Simulation summary

[DFT (r2SCAN)] Ca2NiPdO6 (C2/m): calculated electronic band gap = 0.40 eV
[DFT (r2SCAN)] NaLiB2C2 (P-6m2): atomic volume = 8.6 Å³ per atom
[linear response in r²SCAN] Zr3Zn (P4/nmm), spin-orbit: if heavy: electron-phonon mass enhancement parameter λ = 0.78
[DFT (r2SCAN)] ScRu2Ga (Fm-3m): density = 8.89 g/cm³, cohesive energy per atom = 5.32 eV atom⁻¹, DOS(EF) = 1.128 per eV per atom
[DFT (r2SCAN)] TiW4 (R-3m): density = 16.44 g/cm³, decomposition energy (negative if stable) = -11 meV per atom, cohesive energy per atom = 7.40 eV atom⁻¹, DOS(EF) = 0.41 per eV per atom
[DFT (r2SCAN)] Pb2SnO6 (C2/m), temperature: 300: phonon thermal conductivity κph in the direction where it is highest, from the Boltzmann equation with r2SCAN at 300 K = 22.77 W m⁻¹ K⁻¹, Tr(κL)/3 of the isotopically pure material at 300 K (BTE, r2SCAN functional) = 13.12 W m⁻¹ K⁻¹, τ_4ph⁻¹/τ_tot⁻¹ for heat-carrying modes (r2SCAN-BTE, T = 300 K) = 6.8 %, thermal-conductivity-weighted median phonon mean free path at 300 K from r2SCAN BTE calculations = 57.6 nm, κL along a at 300 K (BTE, r2SCAN) = 8.49 W m⁻¹ K⁻¹, lattice thermal conductivity along the b axis at 300 K (BTE, r2SCAN) = 22.77 W m⁻¹ K⁻¹
[DFT (r2SCAN)] BaGa2Al2 (I4/mmm), (103) surface: work function = 3.61 eV
[DFT (r2SCAN)] SrHg3B4O10 (P1): net magnetic moment μ = 0.00 Bohr magnetons per atom
[r²SCAN+rVV10] LiIrSe2 (P-3m1): K0 = 72 GPa
[DFT (r2SCAN)] Fe2MnGa (Fm-3m), (1 1 0) face: surface energy γ = 1.57 J/m2
[hybrid DFT (HSE06)] zinc metaborate (ZnB2O4) (I-4): calculated electronic band gap = 6.99 eV
[DFT (r2SCAN)] NiAs-type chromium monotelluride (P63/mmc): formation enthalpy = -0.38 eV atom⁻¹